DFT results

Formula, Symmetry, System, Theory, Result
KLiPuBr5, "C2/c, no. 15", -, r²SCAN+rVV10, VB1–VB2 splitting in the spin channel of the VBM 0.00 eV; E_VBM − E_VBM(opposite spin) 1.74 eV
LaCu3Rh4O12, "Im-3, no. 204", -, r²SCAN+U, principal component of the electric field gradient at the lanthanum site 0.00 ×10²¹ V/m²; principal component of the electric field gradient at the copper site -7.15 ×10²¹ V/m²; EFG asymmetry (Cu) 0.31; absolute value of eQV_zz/h at the copper nucleus 38.0 MHz; highest-frequency Cu NQR line 19.3 MHz; principal component of the electric field gradient at the rhodium site 7.68 ×10²¹ V/m²
La5AlS4, "I4/m, no. 87", -, r²SCAN+rVV10, reflectance at 450 nm 30 %; reflectance at 550 nm 34 %; reflectance at 633 nm 40 %; reflectance at 650 nm 40 %
Ba4CdIn, "P4/mmm, no. 123", -, r²SCAN, E_form -0.34 eV per atom
Ca2YBiO6, "R3, no. 146", -, r²SCAN, E(VB) − E(VB−1) 0.01 eV
Zr2Nb3W, R-3m, -, r²SCAN, shortest Nb–W bond length 2.74 Å; shortest Zr–Nb bond length 3.19 Å
Na3BaSr2Sb3, Amm2, -, r²SCAN+rVV10, a-axis hole effective mass 0.22 m₀; b-axis hole effective mass 1.2 m₀; m_h* (∥ c) 1.6 m₀
Mg4ZnSn, R-3m, -, r²SCAN, electronic DOS at the Fermi energy 0.37 per eV per atom
Mn4FeCo3, "Immm, no. 71", -, r²SCAN, logarithmic volume derivative of the magnetic moment 0.59; bulk modulus B 150 GPa
Er(ClO4)3·H2O, "P-1, no. 2", -, r²SCAN, elastic constant C45 -4.3 GPa; elastic constant C46 -1.5 GPa; elastic constant C56 0.5 GPa
MgGa14Sn, "Amm2, no. 38", 119Sn Mössbauer effect, r²SCAN, isomeric shift of Sn referred to CaSnO3 or SnO2 2.27 mm/s; QS(Sn) 0.23 mm/s; principal component of the electric field gradient at the tin site -2.78 ×10²¹ V/m²; EFG asymmetry (Sn) 0.03
C15H11Cl2N3O2S, "P-1, no. 2", -, r²SCAN+rVV10, hole effective mass m_h* at 3° from [100] 6.2 m₀; valence-band hole effective mass at an angle of 10° to the reciprocal axis c* 37 m₀
KAg2CuCl6, "P1, no. 1", -, r²SCAN+rVV10, spontaneous magnetization 0.045 T; spin polarisation at the Fermi level 7 %
C14H11NO2, "P-1, no. 2", -, r²SCAN+rVV10, shortest H–N bond length 1.05 Å; shortest C–H bond length 1.08 Å; shortest C–O bond length 1.25 Å; shortest C–N bond length 1.35 Å; nearest-neighbour C–C distance 1.37 Å
Y2RhPd3Ge4, P-4m2, -, r²SCAN, Im ε_inter at ħω = 3 eV 9.4; Im ε_inter at ħω = 5 eV 7.8
MgPt7Ge2, I4/mmm, -, r²SCAN, Fermi-level DOS projected onto Pt 5d orbitals (per eV per Pt atom) 0.47; Fermi-level DOS projected onto Ge 4s orbitals (per eV per Ge atom) 0.070; Fermi-level DOS projected onto Ge 4p orbitals (per eV per Ge atom) 0.27
SrRuO4, "I4_1/a, no. 88", -, r²SCAN shifted to the HSE06 gap, ordinary refractive index at 589 nm 2.36; index of refraction along c at a wavelength of 589 nm 2.27
Zr6NiSe2, "P-62m, no. 189", -, r²SCAN, principal component of the electric field gradient at the nickel site 2.32 ×10²¹ V/m²; EFG asymmetry (Ni) 0.00; absolute value of eQV_zz/h at the nickel nucleus 9.09 MHz; highest-frequency Ni NQR line 4.54 MHz; principal component of the electric field gradient at the selenium site -4.31 ×10²¹ V/m²; EFG asymmetry (Se) 0.00
La2Pd4Zn3In, "P-4m2, no. 115", -, r²SCAN, spectral width of the hyperbolic regime 0.00 eV; mean imaginary part of the interband dielectric function from 800 to 2500 nm 44
LaTiTa3O11, "C2, no. 5", -, HSE, calculated E_gap 4.58 eV
ordered Cs0.5Rb1.5HgSn, "Pm, no. 6", -, r²SCAN, principal component of the electric field gradient at the cesium site -3.81 ×10²¹ V/m²; EFG asymmetry (Cs) 0.03; absolute value of eQV_zz/h at the cesium nucleus 0.316 MHz; highest-frequency Cs NQR line 0.068 MHz
CaCo2Ga2B, "P4/mmm, no. 123", -, r²SCAN, Re ε_r at 633 nm wavelength 1.5; imaginary part of the relative permittivity at 633 nm 11
Rb2VTeSe2, "C2/m, no. 12", -, r²SCAN+rVV10, density of states effective mass for electrons 2.3 m₀; effective density of states for electrons at T = 300 K 8.7e+19 cm⁻³; energy separation to the next conduction band of the same spin 0.07 eV; hole effective mass m_p* 5.7 m₀; effective hole mass for density of states calculations 7.5 m₀; N_V (300 K) 5.1e+20 cm⁻³
Ti5Sn2Sb, Pbam, -, r²SCAN, calculated E_gap 0.00 eV